PBEsol run on LuO8Y3 (Cm) finished: arithmetic mean of the Voigt and Reuss shear moduli = 62.39 GPa, polycrystalline Young's modulus (Hill) = 165.6 GPa, maximum zone-centre vibrational frequency of the computational cell = 896.6 cm-1, excess enthalpy over a mechanical mixture of C2/m YO2 and C2/m LuO2 = 2.210 meV per atom, VRH Poisson's ratio = 0.327, polycrystalline P-wave velocity = 6.193 km/s
PET-OMat-S (machine-learned potential) run on AuGa2Sc3 (P4/mmm) finished: arithmetic mean of the Voigt and Reuss shear moduli = 31.14 GPa, polycrystalline Young's modulus (Hill) = 83.03 GPa, elastic stiffness coefficient c11 = 98.55 GPa, elastic stiffness coefficient c12 = 78.67 GPa, elastic stiffness coefficient c13 = 74.25 GPa, elastic stiffness coefficient c33 = 95.59 GPa